{"compound": "C54 TiSi2(001)/TiN(111) (N-terminated) coincidence interface with Cl at a substitutional Ti site", "system": "one solute in every 1.38 nm², 7:19 surface cells coincident, 4.2° twist, TiN lattice strained by -3.1% and -3.6%, axes ordered from a (shortest) to c (longest)", "method": "r2SCAN", "remark": "not checked against measurements; an idealized interface, with no sites tried inside the TiN; the solute relaxes over 1 Å off that site", "ΔE_seg for the lowest-energy segregation site, bulk TiSi2 substitutional reference (negative = attractive) [eV]": -2.66}